When a surface Co atom (bonded to 7 Si, and to P of the adsorbate; 2.0 Å below the adsorbate-free surface's top heavy atom) beside reacted PCl3 (split into P (on Co and Si), 2 × Cl (on Si) and Cl (on Co and Si)) on adsorbate-free CoSi2(111) cut to expose an intact Si-Co-Si sandwich layer (coverage = 0.91/nm2) is calculated with PBEsol ΔSCF on r2SCAN+rVV10 geometries (remark: its lab check passed, but had no case like this; other products may be lower), the Co 2p3/2 binding energy shift relative to the substrate peak is -0.04 eV.